Computed values

| compound | space group | system | method | remark | result |
|---|---|---|---|---|---|
| Zn₃InAlSe₆ | R3 | n-type conduction | r2SCAN + SOC | - | Seebeck coefficient at 300 K (doping 1e+18 per cm³) -277 μV/K; Seebeck coefficient at 300 K (doping 1e+19 per cm³) -110 μV/K; Seebeck coefficient at 300 K (doping 1e+20 per cm³) -29 μV/K |
| BaYAgTeSe₂ | Cmcm | n-type conduction | HSE06 + SOC | - | Seebeck coefficient at 300 K (doping 1e+18 per cm³) -469 μV/K; Seebeck coefficient at 300 K (doping 1e+19 per cm³) -274 μV/K; Seebeck coefficient at 300 K (doping 1e+20 per cm³) -104 μV/K; Seebeck coefficient at 300 K (doping 1e+21 per cm³) -25 μV/K |
| SrErCuS3 | Cmcm | electrons | hybrid DFT (HSE06) | - | Seebeck coefficient at 300 K (doping 1e+18 per cm³) -427 μV/K; Seebeck coefficient at 300 K (doping 1e+19 per cm³) -234 μV/K; Seebeck coefficient at 300 K (doping 1e+20 per cm³) -82 μV/K |
| KAsF₆ | R3̄ | n-type conduction | HSE06 + SOC | - | Seebeck coefficient at 300 K (doping 1e+18 per cm³) -468 μV/K; Seebeck coefficient at 300 K (doping 1e+19 per cm³) -274 μV/K; Seebeck coefficient at 300 K (doping 1e+20 per cm³) -106 μV/K; Seebeck coefficient at 300 K (doping 1e+21 per cm³) -26 μV/K |
| C₄H₁₄CaN₂O₇ | P1̄ | n-type conduction | r2SCAN + SOC | - | Seebeck coefficient at 300 K (doping 1e+18 per cm³) -662 μV/K; Seebeck coefficient at 300 K (doping 1e+19 per cm³) -464 μV/K; Seebeck coefficient at 300 K (doping 1e+20 per cm³) -266 μV/K; Seebeck coefficient at 300 K (doping 1e+21 per cm³) -72 μV/K |
| Sr4Al6O12Te | I-43m | electrons | r2SCAN + SOC | - | Seebeck coefficient at 300 K (doping 1e+18 per cm³) -370 μV/K; Seebeck coefficient at 300 K (doping 1e+19 per cm³) -182 μV/K; Seebeck coefficient at 300 K (doping 1e+20 per cm³) -54 μV/K |
| InTa(PO4)2 | C2/m | electrons | r2SCAN + SOC | - | Seebeck coefficient at 300 K (doping 1e+18 per cm³) -608 μV/K; Seebeck coefficient at 300 K (doping 1e+19 per cm³) -412 μV/K; Seebeck coefficient at 300 K (doping 1e+20 per cm³) -227 μV/K; Seebeck coefficient at 300 K (doping 1e+21 per cm³) -87 μV/K |
| delafossite AgScO₂ | - | n-type conduction | r2SCAN + SOC | - | Seebeck coefficient at 300 K (doping 1e+18 per cm³) -463 μV/K; Seebeck coefficient at 300 K (doping 1e+19 per cm³) -268 μV/K; Seebeck coefficient at 300 K (doping 1e+20 per cm³) -103 μV/K; Seebeck coefficient at 300 K (doping 1e+21 per cm³) -27 μV/K |
| Sr₂BiAlS₅ | Cmc2₁ | n-type conduction | r2SCAN + SOC | - | Seebeck coefficient at 300 K (doping 1e+18 per cm³) -560 μV/K; Seebeck coefficient at 300 K (doping 1e+19 per cm³) -362 μV/K; Seebeck coefficient at 300 K (doping 1e+20 per cm³) -176 μV/K; Seebeck coefficient at 300 K (doping 1e+21 per cm³) -36 μV/K |
| CdC₂O₂N₂H₆I₂ | P1̄ | positive charge carriers (holes) | r2SCAN + SOC | - | Seebeck coefficient at 300 K (doping 1e+18 per cm³) 647 μV/K; Seebeck coefficient at 300 K (doping 1e+19 per cm³) 448 μV/K; Seebeck coefficient at 300 K (doping 1e+20 per cm³) 249 μV/K; Seebeck coefficient at 300 K (doping 1e+21 per cm³) 43 μV/K |
| Ag3AsO4 | P-43n | holes | HSE06 + SOC | - | Seebeck coefficient at 300 K (doping 1e+18 per cm³) 661 μV/K; Seebeck coefficient at 300 K (doping 1e+19 per cm³) 463 μV/K; Seebeck coefficient at 300 K (doping 1e+20 per cm³) 270 μV/K; Seebeck coefficient at 300 K (doping 1e+21 per cm³) 106 μV/K |
| CaZn2Sb2 | P-3m1 | holes | r2SCAN + SOC | The undoped crystal's own electrons and holes change the coefficient by 10 μV/K or more up to 10¹⁹ per cm³ at 300 K, up to 10¹⁹ at 600 K and up to 10²⁰ at 900 K, and the second set's often at heavier doping and lower temperature too. Those values, of which some even have their sign reversed, hang on the overlap, and on giving electrons and holes the same relaxation time. r2SCAN can close a real gap. HSE06 gives these bands a gap of 0.27 eV | Seebeck coefficient at 300 K (doping 1e+18 per cm³) -66 μV/K; Seebeck coefficient at 300 K (doping 1e+19 per cm³) 59 μV/K; Seebeck coefficient at 300 K (doping 1e+20 per cm³) 59 μV/K |
| mullite-type PbAlO(BO₃) | - | positive charge carriers (holes) | HSE06 + SOC | - | Seebeck coefficient at 300 K (doping 1e+18 per cm³) 528 μV/K; Seebeck coefficient at 300 K (doping 1e+19 per cm³) 331 μV/K; Seebeck coefficient at 300 K (doping 1e+20 per cm³) 150 μV/K; Seebeck coefficient at 300 K (doping 1e+21 per cm³) 38 μV/K |
| Zn3BeSe4 | I-42m | holes | HSE06 + SOC | - | Seebeck coefficient at 300 K (doping 1e+18 per cm³) 492 μV/K; Seebeck coefficient at 300 K (doping 1e+19 per cm³) 299 μV/K; Seebeck coefficient at 300 K (doping 1e+20 per cm³) 132 μV/K; Seebeck coefficient at 300 K (doping 1e+21 per cm³) 43 μV/K |
| Sb₈Se₉S₃ | P1̄ | positive charge carriers (holes) | r2SCAN + SOC | The undoped crystal's own electrons and holes change the coefficient by 10 μV/K or more up to 10¹⁸ per cm³ at 900 K, and the second set's often at heavier doping and lower temperature too. Those values hang on the gap, and on giving electrons and holes the same relaxation time. r2SCAN usually makes a gap too narrow. In the DFT code and without spin-orbit coupling, HSE06 gives these bands a gap of 1.48 eV | Seebeck coefficient at 300 K (doping 1e+18 per cm³) 594 μV/K; Seebeck coefficient at 300 K (doping 1e+19 per cm³) 397 μV/K; Seebeck coefficient at 300 K (doping 1e+20 per cm³) 204 μV/K; Seebeck coefficient at 300 K (doping 1e+21 per cm³) 43 μV/K |
| CaYCuSe3 | Cmcm | holes | HSE06 + SOC | - | Seebeck coefficient at 300 K (doping 1e+18 per cm³) 448 μV/K; Seebeck coefficient at 300 K (doping 1e+19 per cm³) 257 μV/K; Seebeck coefficient at 300 K (doping 1e+20 per cm³) 111 μV/K; Seebeck coefficient at 300 K (doping 1e+21 per cm³) 38 μV/K |